{"compound": "PdSr2O3", "space_group": "Immm", "method": "r2SCAN", "net magnetization [μB per atom]": 0.00}
{"compound": "Ge10Se17F6", "space_group": "C2", "method": "r2SCAN+rVV10", "net magnetization [μB per atom]": 0.00}